DFT results

amorphous SiO2 with 4.1 OH per nm², surface O atom (bonded to H and Si, and to Ta of the adsorbate; donating an H bond to O; 0.1 Å below the adsorbate-free surface's top heavy atom) beside intact adsorbed TaF5, coverage 0.69 per nm²
functional: HSE06 ΔSCF on r2SCAN+rVV10 geometries
remark: its lab check passed, but had no case like this; one small patch, and a learned potential made the glass; the surface is metastable, as it has a lower form
oxygen 1s ionisation energy referred to the adsorbate-free surface's vacuum level after calibration against a single measured line: 539.23 eV
O 1s binding energy shift relative to the substrate peak: 1.06 eV

hydroxylated (-111) face of monoclinic-phase HfO<sub>2</sub> bearing 2.3 terminal and 2.3 bridging OH groups per square nanometer, surface O atom (bonded to 3 Hf, and to Si of the adsorbate; 1.2 Å below the adsorbate-free surface's top heavy atom) beside intact adsorbed Si2H6, coverage = 0.76/nm2
functional: HSE06 ΔSCF on r2SCAN+rVV10 geometries
remark: its lab check passed, but had no case like this
oxygen 1s ionisation energy referred to the adsorbate-free surface's vacuum level after calibration against a single measured line: 536.03 eV
O 1s binding energy shift relative to the substrate peak: 0.84 eV

hydroxylated α-Al<sub>2</sub>O<sub>3</sub>(0001) surface with 15.3 bridging OH groups per nm², surface O atom (bonded to 2 Al, and to Zr of the adsorbate; level with the adsorbate-free surface's top heavy atom; one of 2 alike) beside the adsorbed product of the step O-H* + O-ZrCl3* → (O)2ZrCl2* + HCl (earlier: ZrCl4 binds at O-H and loses Cl as HCl), coverage = 0.73/nm2
functional: r2SCAN ΔSCF on r2SCAN+rVV10 geometries
remark: its lab check passed, but had no case like this; the product may have lower forms
oxygen 1s ionisation energy referred to the adsorbate-free surface's vacuum level after calibration against a single measured line: 534.16 eV
O 1s binding energy shift relative to the substrate peak: -0.08 eV
initial-state O 1s chemical shift referenced to the substrate signal: 0.13 eV
O 1s final-state shift vs. the substrate line: -0.21 eV

clean amorphous InGaZnO<sub>4</sub>, surface O atom (bonded to Ga and Zn, and to Al of the adsorbate; 1.1 Å below the adsorbate-free surface's top heavy atom) beside reacted AlEt3 (split into C4H10Al (on O) and C2H5 (on Ga)), coverage = 0.86/nm2
functional: r2SCAN ΔSCF on r2SCAN+rVV10 geometries
remark: its lab check passed, but had no case like this; one small patch, and a learned potential made the glass; other products may be lower
oxygen 1s ionisation energy referred to the adsorbate-free surface's vacuum level after calibration against a single measured line: 535.92 eV
O 1s binding energy shift relative to the substrate peak: -0.12 eV
initial-state O 1s chemical shift referenced to the substrate signal: -0.57 eV
O 1s final-state shift vs. the substrate line: 0.45 eV